Computed values

We ran optB88-vdW//rev-vdW-DF2 on the reaction Al(C2H5)2(Cp)* → Al(C2H5)(Cp)* + C2H5* on Al-terminated γ-TiAl(110) (remark: the same calculation in rev-vdW-DF2 missed its lab check; no saddle was found on the path) and found that its barrier along the proposed path, relative to the adsorbed reactant is 0.01 eV and its maximum energy along the proposed reaction path, relative to the gas-phase reactant is -1.18 eV.
We ran rev-vdW-DF2//r2SCAN+rVV10 on the reaction O-H* + Ru(PhEt)(Et-chd) → O-Ru(PhEt)(Et-chd·H)* (Ru(PhEt)(Et-chd) = (1-ethyl-1,4-cyclohexadiene)(ethylbenzene)ruthenium) on OH-terminated amorphous TiO$_2$ (4.1 OH nm⁻²) (1.46 nm² cell) (remark: r2SCAN+rVV10 missed its lab check on barriers; a higher saddle may lie on the way; a lower path may exist; crowded by its periodic images; one patch of a glass that a learned potential made; the saddle covers only part of the step) and found that its reaction barrier from the adsorbed state is 0.78 eV.
We ran ωB97M-V//ωB97X-D3(BJ) on gaseous BHMe (name: hydrido(methyl)boron) and found that its B 2p weight in the excess-electron MO of the relaxed anion is 59 %, its B 2s weight in the excess-electron MO of the relaxed anion is 21 %, its H 1s weight in the excess-electron MO of the relaxed anion is 8 %, its excess-electron MO fraction outside the free atoms' occupied AO shells (optimized anion) is 10 % and its RMS radius of the excess-electron orbital in the relaxed anion is 1.9 angstrom.
We ran r2SCAN on r2SCAN+rVV10 geometries on a vacuum-separated HfO$_2$ (001) slab containing 3 cation planes and constructed from the tetragonal structure (space group P42/nmc) (indexed on a 3.6 × 3.6 × 5.2 Å cell, bare, held to its symmetry) (remark: not checked against measurements) and found that its total energy of the corresponding bulk phase relative to the bulk m-phase (P21/c) is 147.5 meV per cation.
We ran transition-state theory on rev-vdW-DF2//r2SCAN+rVV10 on the reaction HfCp2Me2 → Hf(C5H5)2Me* + Me* (HfCp2Me2 = bis(cyclopentadienyl)dimethylhafnium) at a full inhibitor layer of pyridine (bound by pyridine → C5H4N* + ½ H2; 4.7 per nm²), less one molecule per cell, on bare W(110) (1.48 nm² cell, gas at 10 Pa) (remark: not checked against measurements; an unconfirmed saddle; with estimated vibrations) and found that its log10 of the rate constant from the adsorbed state in s⁻¹ at 250 °C is -9.4.
We ran HSE06 on r2SCAN+rVV10 geometries on Ce-substituted ZrO$_2$ with the tetragonal P42/nmc structure and an Ce cation fraction of 6.25% (clamped to the polar phase's (111) plane at +2% biaxial strain, in its own lowest orientation, one quasi-random Zr30Ce2O64 cell) (remark: not checked against measurements; the tetragonal cell is distorted, and is tetragonal only on average) and found that its calculated band gap E$_g$ (counting any defect levels) is 4.0 eV.
We ran HISS on interstitial hydrogen in amorphous indium gallium zinc oxide (In:Ga:Zn = 4:1:1) (Fermi level at the conduction band minimum, against ½H2) (remark: a learned potential made the glass; not checked against measurements; some of its traps are shallow in r2SCAN, and may ionise in a larger cell) and found that its σ of the defect formation energy E^f over all sampled sites for q = -1 is 0.41 eV.
We ran TASK on r2SCAN geometries on 3C-SiC (F-43m) with Al on 6.25% of the Si sites (3.0×10²¹ cm⁻³) (periodic array of neutral dopants, at the undoped r2SCAN lattice, no spin-orbit coupling) (remark: not checked against measurements) and found that its free holes per dopant is 1.
When an O atom (of a hydroxyl; neighbours Zn at 1.99 Å (which has 4 O), Ga at 2.07 Å (5 O), In at 2.22 Å (3 O); H at 0.970 Å; 0.97 Å from the defect) at interstitial H (charge -1; as a hydroxyl; nearest metals Zn at 2.5 Å, Ga at 2.6 Å, In at 2.7 Å, Zn at 2.8 Å and Ga at 3.0 Å) in amorphous InGaZnO4 of low density (5.53 g/cm³) is calculated with HSE06 on r2SCAN geometries (remark: such values missed their lab check; a learned potential made the glass; the structure isn't a minimum in HSE06; metals trap two of the electrons, and in HSE06 such forms are almost never as stable as charge +1; includes a lasting rearrangement of the glass), the nuclear quadrupole coupling constant C_Q of ¹⁷O is -6.44 MHz and the asymmetry parameter of the nuclear quadrupole interaction is 0.27.
We ran ωB97X-D3(BJ) on gaseous BMe2(OEt)⁺ (doublet, cation of: ethoxydimethylborane) and found that its net Hirshfeld charge on the B atom is 0.33 e, its min. Hirshfeld charge per Me ligand is 0.18 e, its most positive sum of stockholder (Hirshfeld) atomic charges over one methyl ligand is 0.27 e, its sum of Hirshfeld atomic charges over the ethoxo ligand is 0.22 e, its spin population (Hirshfeld) of the boron atom is 0.14 and its min. Hirshfeld spin on one Me ligand is 0.22.
When the reaction O-H* + MoOF4 → O-MoOF3* + HF at a full inhibitor layer of acetic acid (bound by AcOH + OH* → C2H3O2* + H2O; 3.4 per nm²), less one molecule per cell, on amorphous SiO2 with 4.1 OH per nm² (1.45 nm² cell) is calculated with rev-vdW-DF2//r2SCAN+rVV10 (remark: not checked against measurements; one patch of a glass that a learned potential made; the slab has a lower form), the saddle-point energy relative to the isolated reactants is 0.19 eV, the reaction barrier from the adsorbed state is 1.01 eV, the change in transition-state energy due to the inhibitor (inhibited − uninhibited, most favorable site on each) is 0.62 eV, the adsorbed-product state energy with respect to the isolated reactants is -0.61 eV and the net reaction energy with reactants and products at infinite separation is 0.05 eV.
When a Si dangling bond (backed by three Si, a centre of the Pb family) near the interface of Si$_4$O$_5$N$_2$ on (001)-oriented Si (0.9 Å into the Si from interface 1, total charge -1, reaction: Si-H + H in a bond of the channel → bare Si + H2) is calculated with hybrid DFT (HSE06) (remark: one path at one site in one model; the bonds that change differ from those named; this method missed its lab check), the barrier for the forward reaction is 0.73 eV, the reverse activation energy is 0.28 eV and the total-energy change from initial to final state is 0.45 eV.
We ran rev-vdW-DF2 on P substitutional at the Mo site of freestanding single-layer 2H-MoTe$_2$ (remark: a lower bound, as the guest's own compounds aren't counted; not checked against measurements) and found that its neutral formation energy, Mo-rich, with P from black P is 2.94 eV and its neutral formation energy, Te-rich, with P from black P is 2.41 eV.
When the reaction BH2* → BH* + H* (decomposition of an adsorbed fragment; the group's H moves to a surface Si atom that is three or more bonds from its site, and its B atom bonds to a surface Ge atom that is bonded to its site) at the two atoms of one dimer (Ge-BH2 and Ge-H) on otherwise clean Si(001)-(2×1) surface (2.36 nm² cell) is calculated with r2SCAN+rVV10 (remark: the surface rearranged as it relaxed), the zero-point energy correction to the activation energy is -0.11 eV.
We ran RPBE + dilute-defect thermodynamics with r2SCAN vibrations on silicon on the molybdenum site (SiMo) in Mo$_3$Si in Pm$\bar{3}$n (remark: not checked against measurements) and found that its log10 c$_{eq}$ (per lattice site) at 400 °C, stoichiometric composition is -11.0, its base-10 logarithm of the equilibrium number of defects per lattice site at 400 °C in off-stoichiometric material with 0.2 at.% excess molybdenum is -19.4 and its base-10 logarithm of the equilibrium number of defects per lattice site at 400 °C in off-stoichiometric material with 0.2 at.% excess silicon is -2.7.
When B on O's site in HfZrO4 in P21 (an ordered alloy, on the 2a site with 2 Zr + 1 Hf + 1 O neighbours at a mean 2.21 Å, in the growth that favours it most, with chemical potentials relative to the elements of -0.18 eV for B and -4.2 eV for O) is calculated with r2SCAN with HSE06 band edges (remark: not checked against measurements), the formation energy E$_f$ of the defect with charge +3 for a Fermi level at the top of the valence band is -6.34 eV, the formation energy E$_f$ of the defect with charge +2 for a Fermi level at the top of the valence band is -2.73 eV, the formation energy E$_f$ of the defect with charge +1 for a Fermi level at the top of the valence band is 1.00 eV, the formation energy E$_f$ of the defect with charge 0 for a Fermi level at the top of the valence band is 4.95 eV, the formation energy E$_f$ of the defect with charge -1 for a Fermi level at the top of the valence band is 8.97 eV and the formation energy E$_f$ of the defect with charge -2 for a Fermi level at the top of the valence band is 13.67 eV.
When OH on the fluorinated (111) surface of bixbyite In$_2$O$_3$ carrying 3.4 bridging F atoms per nm² (coverage 0.56 per nm², intact) is calculated with rev-vdW-DF2//r2SCAN+rVV10 (remark: not checked against measurements), the E$_{ads}$ (negative for stable adsorption) is -1.37 eV.
We ran HSE06 on r2SCAN geometries on an O atom (bonded to 1 In and 3 Zn; 2.70 Å from the defect) at interstitial H (charge -1; as a hydroxyl; nearest metals In at 2.3 Å, Zn at 2.4 Å, Zn at 2.6 Å, In at 2.7 Å and Zn at 2.7 Å) in amorphous In-Zn oxide (In:Zn = 1:3) (remark: such values missed their lab check; a learned potential made the glass; it may ionize in a larger cell; metals trap two of the electrons, and in HSE06 such forms are almost never as stable as charge +1) and found that its nuclear quadrupole coupling constant C_Q of ¹⁷O is -1.61 MHz.
We ran RPBE//rev-vdW-DF2 on SiOC(CH$_3$)(CHC(CH$_3$)(O)) adsorbed on the Ru(10$\bar{1}$5) surface (remark: the same calculation in rev-vdW-DF2 missed its lab check) and found that its formation energy with CH$_4$(g), H$_2$O(g), SiH$_4$(g) and H$_2$(g) as reference species is 3.70 eV.
We ran one-shot HSE06 on r2SCAN+rVV10 orbitals and geometries on a substrate-free ZrO$_2$ film 6 cation layers thick, cut parallel to the (100) plane of the monoclinic P21/c crystal (with 4 H2O taken up on each face per 28 Å² cell) (remark: not checked against measurements; some molecules are loosely bound and turn easily; sensitive to the arrangement of H; the k-mesh can miss a band edge) and found that its bulk-referenced EA on the higher-vacuum-level side of the slab is 3.19 eV and its electron affinity (EA) based on the bulk conduction band edge, on the side where the vacuum level is lower is 3.09 eV.
When [SrCl(OH)(H$_2$O)$_5$](aq) (distorted pentagonal bipyramidal, singlet) is calculated with B3LYP-D4/C-PCM with no outer waters, the oxygen–hydrogen bond length for the most positive hydrogen is 0.970 angstrom, the E$_{ZPE}$ is 338.0 kJ/mol and the strontium coordination number (CN) is 7.
When the gas-phase reaction HfCl2(NMe2)2 → HfCl2(NMe2) + NMe2 is calculated with a collision-limit estimate on ωB97M(2)//PBE0-D3(BJ) (remark: not checked against measurements), the log₁₀ of the upper-bound high-pressure-limit rate coefficient in s⁻¹ at 200 °C is -25.3, the log₁₀ of the upper-bound high-pressure-limit rate coefficient in s⁻¹ at 300 °C is -17.5 and the log₁₀ of the upper-bound high-pressure-limit rate coefficient in s⁻¹ at 400 °C is -12.1.
When the gas-phase reaction W(OiPr)5 → W(OiPr)4 + OiPr is calculated with r2SCAN-D4//PBE0-D3(BJ) (remark: not checked against measurements), the bond-breaking enthalpy at 298 K is 323.3 kJ/mol.
When the displacement of 3 H$_2$O from [Cd(H$_2$O)$_7$]²⁺(aq) by C$_2$H$_7$NO(aq) to form [Cd(C$_2$H$_7$NO)(H$_2$O)$_4$]²⁺(aq) (ligand, in any protonation state: ethanolamine) is calculated with PBE0-D3(BJ)/SMD//B3LYP-D4 with 12 explicit outer waters (remark: the same calculation in ωB97M-V/SMD missed its lab check; the method's mean absolute error on like measurements is 2.2 log units), the log stability constant (log₁₀ K) at 25 °C is 7.9.
We ran DFT-PBEsol on a cluster of 2 Ta atoms on Si(111) with each top Si atom bonded to one CH$_3$ (lowest form found, unreacted with the surface) (remark: the same calculation in r2SCAN+rVV10 missed its lab check; rests on an intact structure that is metastable against reacting with the surface; a lower structure may have been missed) and found that its energy per atom relative to the bulk metal is 5.54 eV and its average energy per atom needed to remove all atoms of the cluster from the surface to vacuum as free atoms is 3.39 eV.
We ran r2SCAN-D4//ωB97X-D3(BJ) on the gas-phase dissociation Nb(O)Me3 → Nb(O)Me2 + CH3 (remark: not checked against measurements) and found that its bond cleavage energy at 0 K is 2.95 eV.
We ran DD-r2SCAN on a copper dopant on an aluminum site (CuAl) in α-Al$_2$O$_3$ (in its lowest form at each charge) (remark: the supercell may bias an open shell's anisotropy; not checked against measurements) and found that its algebraically smallest eigenvalue of P$_{ij}$, the elastic dipole tensor, in the 0 charge state (positive if the crystal expands) is 2.9 eV, its second-largest principal component of the elastic dipole tensor for charge state 0 (positive if the defect expands the lattice) is 3.3 eV and its largest principal value of the elastic dipole tensor in charge state 0 (positive for lattice expansion) is 3.3 eV.
We ran r2SCAN+rVV10//rev-vdW-DF2 on V4P3 in Cmcm (remark: not checked against measurements) and found that its heat of formation at 298 K from solid vanadium and black phosphorus, with harmonic phonons is -0.949 eV atom⁻¹.
We ran r2SCAN+rVV10//rev-vdW-DF2 on the reaction hfac* + O* → CF3C(O)CC(CF3)O* + OH* on Rh(111) (hfac: hexafluoroacetylacetonate) (remark: the same calculation in rev-vdW-DF2 missed its lab check; the slab's lower magnetic state isn't used) and found that its E$_{act}$ vs. separately adsorbed reactants is 1.65 eV.
When a tantalum dopant on a magnesium site (TaMg) in sellaite (MgF$_2$) is calculated with r2SCAN with HSE06 band edges (remark: an unsure finite-size correction; such peaks were too low in GaN), the emission maximum assuming radiative hole capture by a center of charge +1 is 3.38 eV.
When an isolated pair of neutral H and Se atoms (lowest electronic state found, spin-unrestricted) is calculated with scalar-relativistic r2SCAN, the ⟨S²⟩ at 0.6 Å is 0.75, the ⟨S²⟩ at 0.7 Å is 0.75, the ⟨S²⟩ at 0.8 Å is 0.75, the ⟨S²⟩ at 0.9 Å is 0.75, the ⟨S²⟩ at 1 Å is 0.75 and the ⟨S²⟩ at 1.1 Å is 0.75.
When interstitial F at the Σ3 (112)[1-10] symmetric tilt grain boundary in fluorite CoSi2 (0.96 solute atoms per nm²) is calculated with LAK + Landauer transport (remark: the same calculation in r2SCAN missed its lab check on pure metals' clean boundaries; may not be converged), the excess specific resistance relative to the clean boundary is 0.11 fΩ m², the areal resistance is 1.91 fΩ m², the 1 − T̄ (T̄ = mean electron transmission probability) is 60.7 % and the G/A (Landauer) is 0.3171 ×10¹⁵ S/m².